DFT results

Ti3Ni3PdAs4 [Pm] by r2SCAN => volume 15.0 Å³ per atom
VInHgCl₆ [C2, No. 5] by r2SCAN+U+rVV10 => electron mass (along b) 7.5 m_e, electron mass (at 6° from the normal to the bc plane) 19 m_e
Ga₄Cr₃ [C2/m, No. 12] by r2SCAN => nearest neighbours (Cr–Ga) 2.55 Å
Ag₂BaSiSe₃S [P1, No. 1] by r2SCAN+rVV10 => electron density of states mass 0.25 m_e, effective density of conduction states at 300 K 3.1e+18 per cm³, distance to the next conduction band 1.44 eV, hole mass 0.40 m_e, hole density of states mass 0.40 m_e, effective density of valence states at 300 K 6.4e+18 per cm³
CaPt2Al2 [P4/nmm] by r2SCAN => bulk modulus 118 GPa
CaAu2S2 [I41/amd] by r2SCAN shifted to the HSE06 gap => refractive index at long wavelengths 2.68, electronic permittivity 7.21, refractive index at 589 nm 3.06, birefringence at long wavelengths 0.025, birefringence at 589 nm 0.181, onset of direct absorption at 1 per μm 2.12 eV
Au₂NiLa₂ [C2/m, No. 12] by r2SCAN => bulk modulus 76 GPa
full-Heusler InFeCo₂ by r2SCAN => magnetic moment 1.38 μB per atom